Simulation summary

Formula  Symmetry  Case  Functional  Remark  Result
ZrRhAs  P4/nmm  -  PBEsol  -  electronic DOS in a window of about ±0.2 eV centered on the Fermi energy 0.776 states/eV per atom
triclinic Zn2In2GaGe  P1, No. 1  -  HSE06  doubtful: this method may have relaxed the cell to another structure than the given one  electronic DOS in a window of about ±0.2 eV centered on the Fermi energy 0.307 states/eV per atom
hexagonal Ti3Cu2In3  P-62m, No. 189  +0.8% biaxial strain parallel to (0001)  r2SCAN  -  electronic DOS in a window of about ±0.2 eV centered on the Fermi energy 0.610 states/eV per atom; spin polarisation near the Fermi level -59.74 %; max. atomic spin moment m_s 0.276 Bohr magnetons
hexagonal MnSe (manganese(II) selenide)  P6_3/mmc, No. 194  -  HSE06  not the ground state  electronic DOS in a window of about ±0.2 eV centered on the Fermi energy 0.107 states/eV per atom; spin polarisation near the Fermi level 24.87 %; max. atomic spin moment m_s 4.462 Bohr magnetons
Hf2IrPtCu2Al2  P-4m2  on the lattice of Ti2IrPtCu2Al2  LAK  -  electronic DOS in a window of about ±0.2 eV centered on the Fermi energy 0.440 states/eV per atom
TiNbMo5  Fmm2  -  PBEsol  -  electronic DOS in a window of about ±0.2 eV centered on the Fermi energy 0.787 states/eV per atom
hexagonal WMo2Ru3  P-6m2, No. 187  -  SCAN  -  electronic DOS in a window of about ±0.2 eV centered on the Fermi energy 0.807 states/eV per atom
fcc elemental silver  -  -0.75% biaxial strain parallel to (111)  PBEsol+D3(BJ)  -  electronic DOS in a window of about ±0.2 eV centered on the Fermi energy 0.252 states/eV per atom; average v_F 14.44 10⁵ m/s
dhcp aluminum  -  -  PBEsol  -  electronic DOS in a window of about ±0.2 eV centered on the Fermi energy 0.400 states/eV per atom; average v_F 12.99 10⁵ m/s
cubic Fe4Ti3Si  Im-3m, No. 229  pressure: 15 GPa  WC  -  electronic DOS in a window of about ±0.2 eV centered on the Fermi energy 0.172 states/eV per atom
tetragonal LaNiRuGe2  I-4m2, No. 119  -  PBEsol+U+SOC  -  electronic DOS in a window of about ±0.2 eV centered on the Fermi energy 0.576 states/eV per atom
hexagonal ScNiGa  P-62m, No. 189  -  PBEsol  -  electronic DOS in a window of about ±0.2 eV centered on the Fermi energy 0.737 states/eV per atom
tetragonal MnCo3Pt2Ni2  P-4m2, No. 115  -  HSE06  -  electronic DOS in a window of about ±0.2 eV centered on the Fermi energy 0.355 states/eV per atom; spin polarisation near the Fermi level -36.45 %; max. atomic spin moment m_s 3.976 Bohr magnetons
tetragonal PtTi4Al5  P4/m, No. 83  uniaxial strain ∥ [001]: +2.4%  BLYP  -  electronic DOS in a window of about ±0.2 eV centered on the Fermi energy 0.608 states/eV per atom
trigonal Pt2Al3  P-3m1, No. 164  uniaxially strained by +2.4% along [0001], zero transverse strain  LDA  -  electronic DOS in a window of about ±0.2 eV centered on the Fermi energy 0.169 states/eV per atom; strain energy 8.459 meV per atom; axial stress under uniaxial loading (tensile positive) 6.975 GPa
rhombohedral AlSb (aluminum antimonide)  R-3m, No. 166  -  r2SCAN  -  electronic DOS in a window of about ±0.2 eV centered on the Fermi energy 0.501 states/eV per atom; average v_F 14.04 10⁵ m/s